Computed values

Calculations on interstitial H (H_i) diffusion in hexagonal HfB2 (No. 191) (at the energy maximum along the (001) in-plane migration path, H 2-fold coordinated by B) with r²SCAN (remark: rough, from a coarse k-mesh) yield a relaxation volume of 2.7 Å3. With GGA-PBEsol, we obtain for the band of the symmetric Ru-F stretch of F bonded to three Ru (2 modes per cell) at the reacting site before the step WF4* → WF3* + F* (earlier: WF6 dissociates at its bond to F, then the fragment gives F to the face) on bare Ru(0001) surface (1.0 nm² per periodic cell) (remark: not checked against measurements) a surface-normal component of the infrared intensity per cell of 8.2 km/mol. Calculations on the aqueous InF2(H2O)-OIn(OH)2(H2O) + H2O2 reaction (In–O cleaved, etchant O–O bond preserved, In2O3 cluster model) (with 3 extra explicit water molecules and 1 M etchant, route where the new group first attaches to the metal) with LC-ωPBE-D3(BJ)/SMD//B3LYP-D4 (remark: this method missed its lab check; a structure keeps a stray imaginary mode; the metal has fewer neighbors than in many solids, so may react far more easily than its film; the metal may hold too few waters; ωB97M-V's barriers on metals are below measured ones; forms with a further bridge, which can be much lower, were left out) yield a Gibbs energy of activation at 25 °C taken as the largest increase from the reactants or any preceding minimum of 44.9 kJ mol⁻¹ and a log10 of the pseudo-first-order Eyring rate constant per bond in s⁻¹ at 25 °C and 1 mol/L etchant of 4.9. Calculations on ZrCl4 adsorbate on bixbyite In2O3(111) bearing 10.1 F per nm² from fluorination (molecular adsorption, coverage 0.56 nm⁻²) with RPBE-D3//r2SCAN+rVV10 (remark: not checked against measurements; one of several forms of this termination; a bond of the surface opens) yield a binding energy to the surface (negative if bound) of -1.41 eV. Calculations on interstitial gallium near the interface between amorphous Al2O3 and the underlying amorphous InGa3Zn2O8 (1.3 Å into the amorphous InGa3Zn2O8 from interface 1, bonded to 4 O at charge +3, bonded to 1 Ga + 3 O at charge +1) with r²SCAN (remark: one site in one model; one charge is only metastable; includes a wider rearrangement of the stack; the defect moves or rebonds away from this site; not converged with the cell's size; an unsure charge correction; the same calculation in HSE06 missed its lab check) yield an ε(+3/+2) − E_VBM, a-InGa3Zn2O8 of 3.55 eV and an ε(+3/+1) − E_VBM, a-InGa3Zn2O8 of 2.49 eV. Calculations on amorphous Ru60Ta15C25 (melt-quenched) with GGA-PBEsol (remark: some light atoms bonded to each other; a learned potential made the glass) yield a mass density of 12.2 g/cm3. With rev-vdW-DF2, we obtain for the reaction SiH2I2* → SiH2I* + I* on Si-terminated tetragonal MoSi2(112) precovered with 9.7 CO per nm² (slab cell with a surface area of 1.24 nm²) (remark: the layer has a lower arrangement that the search missed; the barrier may be too high, as the path starts above the reactants' lowest state; the surface itself rearranges; counts from the reactant's rearranged layer; the top may be too high, as its layer is in a higher form than the reactant's; may include a further rebuilding of the surface) a Si-I bond length in the transition state (breaking bond) of 2.67 Å, an abs(ν_imag) at the TS, rigid slab of 31 1/cm, a Bader charge on the adsorbate in the transition state (net) of 0.13 e and a ZPE correction to Ea,fwd of -0.02 eV. Calculations on the gas-phase oxidative addition RhH(CO)3 + GeH4 → RhH2(GeH3)(CO)3 with collision-limit rate theory on CCSD(T)//ωB97X-D3(BJ) (remark: the same calculation in ωB97M-V missed its lab check on rates; no saddle was found, and the real rate may be far lower; may be far slower at low pressure) yield a log10 k∞ at 100 °C (upper limit, k∞ in cm³ molecule⁻¹ s⁻¹) of -9.5, a log10 k∞ at 200 °C (upper limit, k∞ in cm³ molecule⁻¹ s⁻¹) of -9.5, a log10 k∞ at 300 °C (upper limit, k∞ in cm³ molecule⁻¹ s⁻¹) of -9.4 and a log10 k∞ at 400 °C (upper limit, k∞ in cm³ molecule⁻¹ s⁻¹) of -9.4. With HSE06 on r2SCAN geometries, we obtain for MgZnO2 (Pmc21) with Si on 6.25% of the Mg sites (1.3×10²¹ cm⁻³) (ordered alloy, periodic array of neutral dopants, at the undoped r2SCAN lattice, no spin-orbit coupling) (remark: not checked against measurements) an electron Fermi energy (EF − Ec) with the donors replaced by host atoms and their electrons compensated by jellium of 1.690 eV. With optB86b-vdW on r2SCAN geometries, we obtain for Cu diffusion by exchange with a vacancy in hexagonal Pd2Si (No. 189) (on the Pd sublattice, in a pair with one Pd vacancy) (remark: not checked against measurements) a vacancy–solute binding energy, positive for attraction of 0.10 eV. With HSE, we obtain for an O atom (bonded to 1 Hf at 1.93 Å and 1 Zr at 1.99 Å with an angle of 102°; 2.4 Å from the defect's centre; 0.2 Å into the amorphous SiO2 from the SiO2/Hf0.5Zr0.5O2 interface nearest the channel's lower face) at interstitial H (charge -1; 2.2 Å into the amorphous SiO2 from the SiO2/Hf0.5Zr0.5O2 interface nearest the channel's lower face) in a stack of Si(001)/SiO2/Hf0.5Zr0.5O2 stack (remark: one small model of the interface) an IAO-derived net atomic charge q(O) in the ground state of -0.72 e. With r2SCAN with HSE06 band edges + a hydrogenic model with r2SCAN's band mass, we obtain for the point defect H_O in orthorhombic ordered Mg0.5Zn0.5O (No. 26) (chemically ordered alloy, host site 2a with 2 Mg/2 Zn coordination, d_avg = 1.98 Å) (remark: the host's gap may be too narrow; this method missed its lab check) a (0/+) charge transition level above the VBM of 3.78 eV and a (0/+) charge transition level below the CBM of 0.08 eV.